## Li3SbBr6 in No. 12
r2SCAN+rVV10 results
density: 3.99 g cm⁻³
cohesive energy: 2.93 eV per atom

## ordered Rb0.25K0.25Na0.5Te in No. 187
DFT (r2SCAN) results
density: 3.54 g cm⁻³
formation energy with respect to competing phases: 55 meV/atom
cohesive energy: 2.52 eV per atom

## Bi4Po3 in No. 166
optB86b-vdW results
density: 9.63 g cm⁻³
formation energy with respect to competing phases: -23 meV/atom
total DOS at the Fermi energy: 0.05 per eV per atom

## TaTc2As in No. 225
DFT (r2SCAN) results
density: 12.57 g cm⁻³
cohesive energy: 6.08 eV per atom
total DOS at the Fermi energy: 0.203 per eV per atom

## Rb2O in No. 164
rev-vdW-DF2 results
density: 3.45 g cm⁻³
expt.: Rb2O (Fm-3m): density 4 g/cm³

## ZnInO(BO3) in No. 12
DFT (r2SCAN) results
density: 5.68 g cm⁻³
formation energy with respect to competing phases: 108 meV/atom
cohesive energy: 5.05 eV per atom

## HfTi2ZnB4 in No. 47
DFT (r2SCAN) results
density: 7.43 g cm⁻³
formation energy with respect to competing phases: 41 meV/atom
cohesive energy: 6.10 eV per atom
total DOS at the Fermi energy: 0.23 per eV per atom

## YCu2Si2 in No. 139
DFT (r2SCAN) results
density: 5.80 g cm⁻³
formation energy with respect to competing phases: -100 meV/atom
cohesive energy: 4.88 eV per atom
total DOS at the Fermi energy: 0.23 per eV per atom

## olivine-type Mg2SnSe4
r2SCAN+rVV10 results
density: 4.59 g cm⁻³
formation energy with respect to competing phases: 11 meV/atom
cohesive energy: 3.58 eV per atom

## CuScTe2 in No. 186
DFT-PBE results
density: 5.73 g cm⁻³
formation energy with respect to competing phases: 35 meV/atom
cohesive energy: 3.87 eV per atom

## LiNb2N3 in Immm
DFT (r2SCAN) results
density: 6.47 g cm⁻³
formation energy with respect to competing phases: 26 meV/atom
cohesive energy: 6.05 eV per atom
total DOS at the Fermi energy: 0.27 per eV per atom

## Sc3RuC4 in Immm
DFT (r2SCAN) results
density: 5.12 g cm⁻³
cohesive energy: 6.69 eV per atom
total DOS at the Fermi energy: 0.321 per eV per atom

## ErSi in Cmcm
DFT (r2SCAN) results
density: 7.79 g cm⁻³
formation energy with respect to competing phases: -68 meV/atom
total DOS at the Fermi energy: 0.45 per eV per atom
expt.: density 7.852 g/cm³ (TlI type, X-ray)

## ZnSiAsP in No. 25
DFT (r2SCAN) results
density: 4.12 g cm⁻³
formation energy with respect to competing phases: 55 meV/atom
cohesive energy: 3.38 eV per atom

## BaCuBiSb in I4/mmm
DFT (r2SCAN) results
density: 7.31 g cm⁻³
formation energy with respect to competing phases: 36 meV/atom
cohesive energy: 3.30 eV per atom
total DOS at the Fermi energy: 0.53 per eV per atom

## GeO2 in I-4m2
r2SCAN+rVV10 results
density: 3.48 g cm⁻³
formation energy with respect to competing phases: 152 meV/atom
cohesive energy: 5.00 eV per atom
expt.: GeO2 (tetragonal, P42/mnm): density 6.24 g/cm³, cohesive energy 4.9919 eV per atom (0 K)

## ordered W0.5Mo0.5S2 in No. 187
r2SCAN+D4 results
density: 5.69 g cm⁻³
formation energy with respect to competing phases: 22 meV/atom

## Li2PdZn in No. 216
DFT-PBE results
density: 5.41 g cm⁻³
formation energy with respect to competing phases: -55 meV/atom
cohesive energy: 2.45 eV per atom
total DOS at the Fermi energy: 0.32 per eV per atom

## SrPtH in P63/mmc
r2SCAN+rVV10 results
density: 8.46 g cm⁻³
cohesive energy: 3.87 eV per atom

## SrTeI in No. 14
r2SCAN+rVV10 results
density: 5.30 g cm⁻³
formation energy with respect to competing phases: 16 meV/atom
cohesive energy: 3.60 eV per atom

## Y3Si2C2 in No. 65
r2SCAN+rVV10 results
density: 4.42 g cm⁻³
formation energy with respect to competing phases: 77 meV/atom
cohesive energy: 6.08 eV per atom
total DOS at the Fermi energy: 0.49 per eV per atom

## CoAlCrS4 in No. 156
r2SCAN+rVV10 results
density: 3.40 g cm⁻³
cohesive energy: 4.44 eV per atom
total DOS at the Fermi energy: 0.154 per eV per atom

## CoRh2Sn3 in No. 38
DFT (r2SCAN) results
density: 9.25 g cm⁻³
formation energy with respect to competing phases: 79 meV/atom
cohesive energy: 4.52 eV per atom
total DOS at the Fermi energy: 0.26 per eV per atom

## Ba2NiIrBr in No. 187
r2SCAN+rVV10 results
density: 7.11 g cm⁻³
formation energy with respect to competing phases: -38 meV/atom
cohesive energy: 4.61 eV per atom
total DOS at the Fermi energy: 0.48 per eV per atom

## TaS2 in No. 194
DFT (r2SCAN) results
density: 6.61 g cm⁻³
cohesive energy: 5.82 eV per atom
total DOS at the Fermi energy: 0.548 per eV per atom
expt.: density 6.86 g/cm³ (hexagonal); TaS2 (phase not stated): cohesive energy 5.87 eV per atom

## Cs2GeBr6 in No. 225
r2SCAN+rVV10 results
density: 4.53 g cm⁻³
formation energy with respect to competing phases: -20 meV/atom
cohesive energy: 2.92 eV per atom

## KSbS2 in C2/c
r2SCAN+rVV10 results
density: 3.26 g cm⁻³
formation energy with respect to competing phases: -24 meV/atom
cohesive energy: 3.34 eV per atom
expt.: density 3.19 g/cm³ (direct density measurement)

## SmInO3 in No. 185
DFT (r2SCAN) results
density: 7.09 g cm⁻³
formation energy with respect to competing phases: -15 meV/atom

## SrHF in No. 131
optB86b-vdW results
density: 3.65 g cm⁻³
formation energy with respect to competing phases: 19 meV/atom

## AuF3 in No. 19
r2SCAN+rVV10 results
density: 7.35 g cm⁻³
formation energy with respect to competing phases: 8 meV/atom
cohesive energy: 2.76 eV per atom
expt.: AuF3 (P6122): density 6.7 g/cm³ (293 K, pycnometry)

## ordered NaBeAs0.5P0.5 in No. 187
DFT (r2SCAN) results
density: 2.63 g cm⁻³
formation energy with respect to competing phases: 8 meV/atom
cohesive energy: 3.22 eV per atom

## NaSr4B3N6 in Im-3m
DFT (r2SCAN) results
density: 3.80 g cm⁻³
formation energy with respect to competing phases: -60 meV/atom
cohesive energy: 5.22 eV per atom
expt.: density 3.754 g/cm³ (cubic, calculated from X-ray cell)